compound  space group  case  theory  remark  highest-frequency Γ mode without LO–TO splitting [cm⁻¹]
TiIn  P4/mmm, #123  -  PET-OMAD-S (machine-learned potential)  without LO-TO splitting  229
TiAg$_{2}$Au  I4/mmm, #139  -  r2SCAN  doubtful: it relaxed to a cell whose proportions differ from the given one's by over 8%; without LO-TO splitting  212
CsMgSbBr$_{6}$  P312, #149  under 1.5 GPa pressure  HSE06  without LO-TO splitting  258
Zr$_{6}$BSi$_{2}$  P$\bar{6}$2m, #189  -  MACE-MPA-0 (machine-learned potential)  without LO-TO splitting  274
Mn2FeNi  Pmm2  at 4 GPa  MEAM (force field)  without LO-TO splitting  264
BiGaSe$_{3}$  R3m, #160  -  PET-OMAD-S+D3(BJ) (machine-learned potential)  without LO-TO splitting  214
Ti3Te  Cmcm  -  r2SCAN  without LO-TO splitting  286
IrZn$_{2}$Ge  P6$_{3}$/mmc, #194  -  HSE06  without LO-TO splitting  273
Si$_{5}$GeSn$_{4}$  R3m, #160  under 2 GPa pressure  r2SCAN  without LO-TO splitting  472
Cu2SnS3  Imm2  -  HSE03  without LO-TO splitting  368
InAuI2  C2/m  -  r2SCAN  without LO-TO splitting  190
Ta3VC2Si2  Pm  -  SevenNet-l3i5 (machine-learned potential)  without LO-TO splitting  601